Simulation summary

r²SCAN with the gap of HSE06, with independent particles run on Ba₂Bi₂TiNb₂O₁₂ (space group Fmm2) finished: max. principal RI (λ = 450 nm) = 2.39